Simulation summary

[HSE06] Ag2HfI2Cl4 in P2/c, monoclinic, carriers: holes: mh* in the lightest direction (HSE06) = 0.64 m_0, HSE06 hole DOS mass = 1.65 m_0, assured HSE06 hole DOS effective mass = 1.65 m_0, HSE06 hole complexity factor = 1.7, assured hole complexity factor calculated with the HSE06 hybrid functional = 1.7, minimum vertical separation between the two highest valence bands near the VBM (HSE06) = 0.39 eV
[HSE06] ordered BeTe0.25Se0.75 in Pmn2_1, orthorhombic, carriers: holes: mh* in the lightest direction (HSE06) = 0.34 m_0, maximum effective mass of holes over all directions with the HSE06 hybrid functional = 1.08 m_0, assured HSE06 hole DOS effective mass = 0.51 m_0, HSE06 hole complexity factor = 1.0, assured hole complexity factor calculated with the HSE06 hybrid functional = 1.0, minimum vertical separation between the two highest valence bands near the VBM (HSE06) = 0.10 eV
[HSE06] Hf2N2Te in P4_2/nmc, tetragonal, carriers: holes: mh* in the lightest direction (HSE06) = 0.35 m_0, maximum effective mass of holes over all directions with the HSE06 hybrid functional = 5.78 m_0, assured HSE06 hole DOS effective mass = 0.52 m_0, HSE06 hole complexity factor = 7.5, assured hole complexity factor calculated with the HSE06 hybrid functional = 1.3, minimum vertical separation between the two highest valence bands near the VBM (HSE06) = 0.00 eV
[HSE06] ZnAl2P2S in Pca2_1, orthorhombic, carriers: holes: mh* in the lightest direction (HSE06) = 0.49 m_0, maximum effective mass of holes over all directions with the HSE06 hybrid functional = 3.90 m_0, HSE06 hole DOS mass = 1.06 m_0, assured HSE06 hole DOS effective mass = 1.06 m_0, HSE06 hole complexity factor = 1.3, assured hole complexity factor calculated with the HSE06 hybrid functional = 1.3
[HSE06] IrSiS in P21/c, carriers: holes: mh* in the lightest direction (HSE06) = 0.31 m_0, maximum effective mass of holes over all directions with the HSE06 hybrid functional = 1.63 m_0, assured HSE06 hole DOS effective mass = 0.57 m_0, HSE06 hole complexity factor = 1.3, assured hole complexity factor calculated with the HSE06 hybrid functional = 1.3, minimum vertical separation between the two highest valence bands near the VBM (HSE06) = 0.09 eV
[HSE06] BaIr2S4 in P2_1/m, monoclinic, carriers: holes: mh* in the lightest direction (HSE06) = 0.86 m_0, maximum effective mass of holes over all directions with the HSE06 hybrid functional = 1.85 m_0, assured HSE06 hole DOS effective mass = 3.55 m_0, HSE06 hole complexity factor = 7.2, assured hole complexity factor calculated with the HSE06 hybrid functional = 5.9, minimum vertical separation between the two highest valence bands near the VBM (HSE06) = 0.00 eV
[HSE06] PbI2 in Cccm, orthorhombic, carriers: holes: mh* in the lightest direction (HSE06) = 0.25 m_0, maximum effective mass of holes over all directions with the HSE06 hybrid functional = 4.23 m_0, assured HSE06 hole DOS effective mass = 0.58 m_0, HSE06 hole complexity factor = 2.4, assured hole complexity factor calculated with the HSE06 hybrid functional = 1.6, minimum vertical separation between the two highest valence bands near the VBM (HSE06) = 0.24 eV
[HSE06] ZnGa2P2S in Pmn2_1, orthorhombic, carriers: holes: mh* in the lightest direction (HSE06) = 0.15 m_0, HSE06 hole DOS mass = 0.95 m_0, assured HSE06 hole DOS effective mass = 0.95 m_0, HSE06 hole complexity factor = 4.6, assured hole complexity factor calculated with the HSE06 hybrid functional = 4.6, minimum vertical separation between the two highest valence bands near the VBM (HSE06) = 0.15 eV